Calculated properties

Q: What does optB86b-vdW give for an antiparallel bilayer of GaSe-type InS on SnSe2 in AbC AccA stacking (sites lettered from the bottom, anions in capitals, strained to a common lattice) (remark: not checked against measurements)?
A: The electrostatic potential step (vacuum above minus below) is 12.3 mV, the interlayer shear mode of rigid layers is 14.5 cm-1 and the interlayer breathing mode of rigid layers is 27.0 cm-1.

Q: What does optB86b-vdW give for a bilayer of boron phosphide on WSSe (S-W-Se from the bottom) in AbA Ab stacking (bottom-up stacking notation, uppercase anions, strained into a commensurate 1×1 cell) (remark: not checked against measurements)?
A: The electrostatic potential step (vacuum above minus below) is 790.1 mV.

Task: estimate the HSE06-D3(BJ) on r2SCAN+rVV10 geometries result for the AcBbA BcCaB configuration of double-layer In2S3 (α-In2Se3 structure type, inner cations tetrahedral, outer cations octahedral) (2 GPa pressure applied perpendicular to the layers, first letter is the lowest site, anion sites in capitals) (remark: not checked against measurements; a layer's own planes slip at some shifts, so it may keep its form only by symmetry).
Answer: electrostatic potential step (vacuum above minus below) 32.4 mV

Q: What does rev-vdW-DF2 give for a bilayer of GaSe-type GaInSe2 (Se-Ga-In-Se from the bottom) on SnSe2 midway between AbC AbbA and AbC BccB stacking (bottom-up stacking notation, uppercase anions, strained into a commensurate 1×1 cell) (remark: not checked against measurements)?
A: The electrostatic potential step (vacuum above minus below) is -106.2 mV.